According to r²SCAN, LiTiPd₆ (Fm3̄m, #225) has a density of 9.89 g/cm³, an energy above competing phases of 38 meV/atom, a cohesive energy of 4.30 eV/atom and a states at Fermi level of 0.95 per eV per atom. According to r²SCAN, PtInGe (110) (F4̄3m, #216) has a work function of 4.57 eV. According to a search for surface states (r2SCAN+U), NaCuO₂ (C2/m, #12) has a computed part of the gap that surface states fill of 0.00 eV, a computed reach of filled surface states into the gap of 0.00 eV and a computed reach of empty surface states into the gap of 0.00 eV. At the r2SCAN+D4 level, LaTe₅ (021) (Cmcm, #63) shows a surface energy of 0.19 J/m2. At the r²SCAN level, CaMg₄Ag₂ (P4₂/mnm, #136) shows a density of 3.69 g/cm³, an energy above competing phases of 8 meV/atom, a cohesive energy of 2.28 eV/atom and a states at Fermi level of 0.39 per eV per atom. According to r2SCAN+U, NH₄Cu(HSeO₃)₂Cl (Pnma, #62) has a formation energy of -0.84 eV/atom. According to r2SCAN+rVV10, NaSn₄Se₈ (R3̄m, #166) has a magnetic moment of 0.00 μB/atom. According to phonons alone in r2SCAN, at 300 K, C14 Laves phase Li2Ca (P63/mmc) (spin-orbit: if heavy) has a phonon-limited resistivity at 300 K in r2SCAN, with any correction for spin-orbit coupling of 8.98 μΩ cm and a mean free path of electrons at 300 K in r2SCAN, with any correction for spin-orbit coupling of 15.8 nm.